Crystal & Symmetry & Case & Theory & Remark & Result \\
\hline
Ta$_{3}$Ni intermetallic & No. 223 & neutral nitrogen interstitial defect, 32-atom host supercell & r2SCAN & - & density of states within about 0.4 eV of the Fermi energy 0.856 states/eV per atom \\
L21 MnFe$_{2}$Si & - & cobalt at the iron position, substituted fraction x = 1/16 & HSE06 & doubtful: it includes the strain energy of another functional's geometry & ΔE$_{sub}$ -2.22 eV \\